Simulation summary

crystal; case; method; ¹³C Fermi contact term a [MHz]; b(¹³C) (where A∥ = a + 2b) [MHz]; net spin within the atom's Voronoi cell [electrons]
4H-SiC; Feᵢ defect, 4H polytype, charge -1, spin 1/2, about C1 symmetry, nucleus: C with 4 Si at 1.80 to 2.03 Å and 1 Fe at 1.98 Å, 1.98 Å from the atom with the most spin; DD-PBE0 on HSE06 geometries; -3.60; 4.88; 0.056